[DFT-r2SCAN] amorphous In-Zn-O with In:Zn = 5:1, In atom (bonded to 6 O at 2.11 to 2.49 Å), quenched structure 5, no defects (remark: such values missed their lab check, which had only other elements; a learned potential made the glass): quadrupole coupling C_Q of ¹¹⁵In = 196 MHz, field-gradient asymmetry η = 0.55
[r2SCAN+rVV10] 4H-SiC(0001) slab whose top-layer Si atoms are each capped with a single H, etch step (*C)SiF3 + HF(g) → *CH + SiF4(g) (HF breaking the last Si-C back bond; once the site has reacted with 2 HF), computational cell spanning 0.98 nm² in the surface plane (remark: on the hexagonally stacked one of this polytype's two terraces; other bonds change too; the saddle covers only a later part of the step; charges from the smooth valence density): Bader charge of the reacting C atom at the transition state = -2.49 e, Bader charge of the reacting Si atom at the transition state = 3.18 e, Bader charge of the reacting F atom at the transition state = -0.76 e, Bader charge of the reacting H atom at the transition state = 0.45 e
[r2SCAN on HSE06 geometries] hafnium zirconate (HfZrO₄) (space group No. 7), F atom occupying an O lattice site paired with an Y atom occupying a Hf lattice site, polar orthorhombic phase, Hf and Zr in alternate (001) planes, charge -1, spin 1/2, on the O site with 1 Hf and 2 Zr at a mean 2.11 Å, about C1 symmetry, nucleus: Zr with 6 O at 2.11 to 2.39 Å and 1 F at 2.18 Å, with the most spin (remark: this charge is never the stable one): net spin on the atom (in its Voronoi cell) = 0.399 electrons
[r2SCAN ΔSCF on r2SCAN+rVV10 geometries] pristine In₀.₅Ga₀.₅As(110), O atom (in OH; bonded to H, and to Ga of the surface; accepting an H bond from O) of reacted H2O2 (split into OH (on As) and OH (on Ga)), surface coverage 0.69 nm⁻² (remark: its lab check passed, but had no case like this; the alloy is an ordered stand-in; other products may be lower): core-level O 1s binding energy (from the vacuum level of the adsorbate-free surface, calibrated to one measured line) = 535.65 eV
[PW6B95-D3(BJ)//ωB97X-D3(BJ)] gas-phase abstraction NbH3Cp2 + O → NbH2Cp2 + OH (remark: the same calculation in ωB97M-V missed its lab check on transition metals' reaction enthalpies): reaction enthalpy at 298 K = -172.6 kJ/mol
[rev-vdW-DF2] SiCl(ads) on Si-terminated t-WSi₂(112) (O precoverage = 12.1 nm⁻²), 1.24 nm² of surface per periodic cell (remark: this method missed its lab check on clean surfaces; the surface itself rearranges; the layer rearranges into a higher form than its reference, and a lower one may exist; an adsorbed state may be short-lived; may include a further rebuilding of the surface): formation energy (against SiH4(g), HCl(g) and H2(g)) = -0.57 eV, change in adsorption energy from the clean surface (positive if weaker) = 0.55 eV
[harmonic transition-state theory on RPBE//rev-vdW-DF2] surface step ZrBr₄* + SiH₃* → ZrBr₃* + SiH₃Br* at the Si-terminated (021) surface of ZrSi₂ (axes c < a < b) (remark: the saddle is only one stage's, and another may be higher; a lower path, on which other bonds change too, may exist; the barrier may be too low, as DFT didn't follow the whole path; DFT didn't follow the whole path): log10 of the forward rate constant in s⁻¹ (200 °C, per site at unit coverages) = -0.7, log10 of the forward rate constant in s⁻¹ (300 °C, per site at unit coverages) = 1.8, log10 of the forward rate constant in s⁻¹ (400 °C, per site at unit coverages) = 3.5, log10 of the backward rate constant in s⁻¹ (300 °C, per site at unit coverages) = 6.7
[DFT-r2SCAN] amorphous Ga-Zn oxide (Ga:Zn = 5:1), O atom (bonded to 2 Ga and 1 Zn at 1.78 to 2.32 Å), defect-free, quenched sample 5 (remark: such values missed their lab check; a learned potential made the glass): quadrupole coupling C_Q of ¹⁷O = 5.32 MHz, field-gradient asymmetry η = 0.70
[BEEF-vdW + harmonic transition-state theory on rescaled rev-vdW-DF2 geometries and vibrations] H penetration into stepped Ru(101̄5), inward hop of the weakest-bound adsorbed H (9.9 nm⁻², 10/cell) from its most stable surface site to the most stable site ≤2.15 Å under the surface, other adatoms remaining on top, no tunneling (remark: not checked against measurements): log10 of the rate constant in s⁻¹ (200 °C) = 0.9, log10 of the rate constant in s⁻¹ (300 °C) = 3.0, log10 of the rate constant in s⁻¹ (400 °C) = 4.5
[DFT-r2SCAN] O vacancy occupied by a single H atom in amorphous In-Sn-Zn-O (In:Sn:Zn = 3:1:2), mean value over the sites (remark: a learned potential made the glass; not checked against measurements): reaction energy per H of filling the vacancy from H2 gas (negative if favourable) (charge +2 when empty and +1 when filled, Fermi level at the conduction band minimum) = 0.15 eV
[r2SCAN-D4//ωB97X-D3(BJ)] gaseous Cr(CO)4(SMe2), name: tetracarbonyl(dimethyl sulfide)chromium (remark: not checked against measurements; the double hybrid and the other functionals disagree): vertical ionization energy = 7.46 eV
[HSE06 on r2SCAN geometries] boron monoarsenide (BAs) (space group No. 216), Be_i at the 30° B-core Shockley partial, Burgers vector 1/6⟨112⟩, line along ⟨110⟩, glide plane (111), core structure: glide set, with its core atoms paired along the line, one defect per 13.5 Å of line (remark: not checked against measurements): most stable charge state (at the core, Fermi level at mid-gap) = 0.00 e, most stable charge state (in the bulk, Fermi level at mid-gap) = 2 e, transition level above the bulk valence band (+2/+1, in the bulk) = 1.26 eV, transition level above the bulk valence band (+1/0, in the bulk) = 1.63 eV